DFT results

ordered TaTe₁.₅S₀.₅ (space group P1̄, #2) by r²SCAN+rVV10 => modulus of elasticity in shear 23.2 GPa, Young's modulus 58.3 GPa, Poisson's ratio 0.25, volumetric mass density 8.45 g/cm³, hydrostatic bulk modulus 33.7 GPa, universal anisotropy index A^U 3.8
PdIn₃ (space group Cmcm, #63) by DFT (r2SCAN) => modulus of elasticity in shear 25.0 GPa, Young's modulus 67.4 GPa, Poisson's ratio 0.35, volumetric mass density 8.63 g/cm³, hydrostatic bulk modulus 73.5 GPa, universal anisotropy index A^U 1.8
Pd₆Sb₂P (space group P6̄2m, #189) by DFT (r2SCAN) => modulus of elasticity in shear 13.7 GPa, Young's modulus 39.7 GPa, Poisson's ratio 0.45, volumetric mass density 10.2 g/cm³, hydrostatic bulk modulus 133 GPa, universal anisotropy index A^U 2.3
Zr₃PTe₃ (space group P2₁/m, #11) by r²SCAN+rVV10 => modulus of elasticity in shear 42.3 GPa, Young's modulus 103 GPa, Poisson's ratio 0.22, volumetric mass density 6.48 g/cm³, hydrostatic bulk modulus 61.5 GPa, universal anisotropy index A^U 0.44
Ba₅P₂OSe (space group Cmc2₁, #36) by r²SCAN+rVV10 => modulus of elasticity in shear 15.9 GPa, Young's modulus 40.4 GPa, Poisson's ratio 0.27, volumetric mass density 4.87 g/cm³, hydrostatic bulk modulus 27.3 GPa, universal anisotropy index A^U 0.80
Mg₂ZrN₂ (space group P3̄m1, #164) by r²SCAN+rVV10 => modulus of elasticity in shear 63.0 GPa, Young's modulus 161 GPa, Poisson's ratio 0.28, volumetric mass density 4.10 g/cm³, hydrostatic bulk modulus 118 GPa, universal anisotropy index A^U 4.5
YZrFe₂Ge₂C (space group Cm, #8) by DFT (r2SCAN) => modulus of elasticity in shear 78.6 GPa, Young's modulus 196 GPa, Poisson's ratio 0.25, volumetric mass density 6.82 g/cm³, hydrostatic bulk modulus 130 GPa, universal anisotropy index A^U 0.44
Pr₂O₂Se (space group P3̄m1, #164) by DFT (r2SCAN) => modulus of elasticity in shear 55.2 GPa, Young's modulus 141 GPa, Poisson's ratio 0.28, volumetric mass density 6.47 g/cm³, hydrostatic bulk modulus 105 GPa, universal anisotropy index A^U 0.11 [experiment: density = 6.65 g/cm³ (hexagonal)]
RbTbZnTe3 (space group Cmcm) by r²SCAN+rVV10 => modulus of elasticity in shear 13.2 GPa, Young's modulus 33.3 GPa, Poisson's ratio 0.26, volumetric mass density 5.66 g/cm³, hydrostatic bulk modulus 21.8 GPa, universal anisotropy index A^U 3.3
CsBe2F5 (space group P4132) by DFT (r2SCAN) => modulus of elasticity in shear 10.5 GPa, Young's modulus 27.6 GPa, Poisson's ratio 0.32, volumetric mass density 3.32 g/cm³, hydrostatic bulk modulus 25.4 GPa, universal anisotropy index A^U 0.64
BaLa2Se4 (space group I-42d) by r²SCAN+rVV10 => modulus of elasticity in shear 31.5 GPa, Young's modulus 80.1 GPa, Poisson's ratio 0.27, volumetric mass density 6.13 g/cm³, hydrostatic bulk modulus 58.4 GPa, universal anisotropy index A^U 0.29
Mg₂CdZnS₄ (space group I4̄2m, #121) by DFT (r2SCAN) => modulus of elasticity in shear 22.7 GPa, Young's modulus 60.8 GPa, Poisson's ratio 0.34, volumetric mass density 3.28 g/cm³, hydrostatic bulk modulus 64.0 GPa, universal anisotropy index A^U 1.2